DFT results

CoCu₄Ni (R3̄m), neutral antisite Cu on the Ni sublattice, 24-atom cell / GGA-PBEsol / density of states within about 0.4 eV of the Fermi energy: 1.015 states/eV per atom / spin polarisation of the electronic states near the Fermi level: -49.91 % / net spin magnetization integrated over the cell: 6.559 μ_B / maximum site-projected spin moment: 1.520 μ_B
VCuO4 (Imma) / r2SCAN+rVV10 (remark: doubtful: the average over energy may be far from the value at the Fermi level itself, and can even change the other way) / density of states within about 0.4 eV of the Fermi energy: 0.166 states/eV per atom
Si₄TiZr (Amm2), Ti-site Hf, 1 in 5 / r2SCAN+SOC / density of states within about 0.4 eV of the Fermi energy: 0.248 states/eV per atom
AlC₃Nb₄ MAX phase, Al-site Ga, 16.7% Ga / GGA-PBEsol / density of states within about 0.4 eV of the Fermi energy: 0.290 states/eV per atom
Pd5InP (P4/mmm), neutral Pd-on-P antisite, 28-atom cell / WC (remark: doubtful) / density of states within about 0.4 eV of the Fermi energy: 0.461 states/eV per atom
FeInO₃ (P6₃/mmc), O-site Cl (4-fold site), 16.7% Cl / LDA / density of states within about 0.4 eV of the Fermi energy: 0.598 states/eV per atom / spin polarisation of the electronic states near the Fermi level: -69.34 % / net spin magnetization integrated over the cell: 6.354 μ_B / maximum site-projected spin moment: 3.520 μ_B
CuS₄Ta₂ (P3m1) / r²SCAN (remark: doubtful) / density of states within about 0.4 eV of the Fermi energy: 0.337 states/eV per atom
NbS₂Se₂W (P3m1) / GFN1-xTB (tight binding) / density of states within about 0.4 eV of the Fermi energy: 0.544 states/eV per atom
CHfNZr (R3m), C-site B, 1 in 7 / GGA-PBEsol / density of states within about 0.4 eV of the Fermi energy: 0.240 states/eV per atom
TiTaNi2Al4 (Pmm2) / GGA-PBEsol / density of states within about 0.4 eV of the Fermi energy: 0.755 states/eV per atom
GeSi₅W₃ (Fmm2) / optB88-vdW / density of states within about 0.4 eV of the Fermi energy: 0.142 states/eV per atom
BiInAsSb (R3m), neutral As-on-Bi antisite, 28-atom cell / BLYP / density of states within about 0.4 eV of the Fermi energy: 0.554 states/eV per atom
Fe₃Ni₈Pt (Pmmm), Ni-site Co (site 1 of 5), 12.5% Co / GGA-PBE / density of states within about 0.4 eV of the Fermi energy: 0.763 states/eV per atom / spin polarisation of the electronic states near the Fermi level: -53.16 % / net spin magnetization integrated over the cell: 15.02 μ_B / maximum site-projected spin moment: 2.951 μ_B
NbPS (Immm) / AM05 / density of states within about 0.4 eV of the Fermi energy: 0.497 states/eV per atom
Ge₂Hf₃ (P4/mbm), Ge-site Al, 1 in 12 / GGA-PBEsol / density of states within about 0.4 eV of the Fermi energy: 0.651 states/eV per atom
B₂Ru₃Y (P6/mmm), B-site C, 25% C / WC / density of states within about 0.4 eV of the Fermi energy: 0.613 states/eV per atom